formula & symmetry & system & method & HSE06 hole DOS mass [m_e] \\
\hline
BeS2Zn & Pmn21 & - & HSE06 with spin-orbit coupling where it matters, at 300 K & 1.84 \\
BeMg3Te5Zn & P21 & carriers: holes & HSE06 with spin-orbit coupling where it matters, at 300 K & 0.80 \\
AlIn2Mg3P3Se3 & Pmn21 & carriers: holes & HSE06 with spin-orbit coupling where it matters, at 300 K & 1.49 \\
galena (PbS) & Fm-3m & - & HSE06 with spin-orbit coupling where it matters, at 300 K & 0.24 \\
AgCl3GaH2Si3 & P-1 & - & HSE06 with spin-orbit coupling where it matters, at 300 K & 1.27 \\
CaMgTe2 & R-3m & - & HSE06 with spin-orbit coupling where it matters, at 300 K & 0.59 \\
chalcopyrite AgAlTe2 & - & - & HSE06 with spin-orbit coupling where it matters, at 300 K & 0.47 \\
Be3N4W & P-43m & - & HSE06 with spin-orbit coupling where it matters, at 300 K & 1.79 \\
In3S4Ta & I-43m & - & HSE06 with spin-orbit coupling where it matters, at 300 K & 10.33 \\
In3S8SiTl3 & Cc & carriers: holes & HSE06 with spin-orbit coupling where it matters, at 300 K & 1.26 \\
AgBr3Sn & R3c & - & HSE06 with spin-orbit coupling where it matters, at 300 K & 1.24 \\
ZnBe3Se4 & Cm & - & HSE06 with spin-orbit coupling where it matters, at 300 K & 0.57 \\
BiF2I & P-3m1 & - & HSE06 with spin-orbit coupling where it matters, at 300 K & 1.42 \\
Cu2HgSiTe3Se & Cm & - & HSE06 with spin-orbit coupling where it matters, at 300 K & 0.34 \\
AlAsBe7Te7 & Pmm2 & carriers: holes & HSE06 with spin-orbit coupling where it matters, at 300 K & 0.57 \\
Ca3PN & Pnma & carriers: holes & HSE06 with spin-orbit coupling where it matters, at 300 K & 0.86 \\